When Rb2GeBr2F4 in I4/mmm is calculated with BSE on r²SCAN, the X-ray linear dichroism (XLD) at the fluorine K edge is 2.24 Mb and the E_CBM − E_peak for the first F K-edge XANES peak (BSE) is 3.0 eV. When rhombohedral thallium(I) hexafluoroantimonate in No. 166 is calculated with BSE on r²SCAN, the X-ray linear dichroism (XLD) at the fluorine K edge is 0.56 Mb and the E_CBM − E_peak for the first F K-edge XANES peak (BSE) is 3.9 eV. We ran BSE on r²SCAN on monoclinic Rb2OsO2F4 in No. 12 and found that its X-ray linear dichroism (XLD) at the fluorine K edge is 2.64 Mb and its E_CBM − E_peak for the first F K-edge XANES peak (BSE) is 2.1 eV. When cubic Cs2AgGaF6 in No. 225 is calculated with BSE on r²SCAN, the X-ray linear dichroism (XLD) at the fluorine K edge is 0.00 Mb and the E_CBM − E_peak for the first F K-edge XANES peak (BSE) is 0.6 eV. We ran BSE on r²SCAN on beta-barium fluorozirconate and found that its X-ray linear dichroism (XLD) at the fluorine K edge is 0.87 Mb and its E_CBM − E_peak for the first F K-edge XANES peak (BSE) is 3.4 eV. When RbIO2F2 in Pca21 is calculated with BSE on r²SCAN, the X-ray linear dichroism (XLD) at the fluorine K edge is 4.56 Mb and the E_CBM − E_peak for the first F K-edge XANES peak (BSE) is 3.6 eV. When trigonal dilithium hexafluorozirconate in No. 162 is calculated with BSE on r²SCAN, the X-ray linear dichroism (XLD) at the fluorine K edge is 0.08 Mb and the E_CBM − E_peak for the first F K-edge XANES peak (BSE) is 4.1 eV. We ran BSE on r²SCAN on Ca2BiF in P21/c and found that its X-ray linear dichroism (XLD) at the fluorine K edge is 0.55 Mb and its E_CBM − E_peak for the first F K-edge XANES peak (BSE) is 0.1 eV. We ran BSE on r²SCAN on perfluoropentacene (C22F14) in P21/c and found that its X-ray linear dichroism (XLD) at the fluorine K edge is 3.59 Mb and its E_CBM − E_peak for the first F K-edge XANES peak (BSE) is 1.5 eV.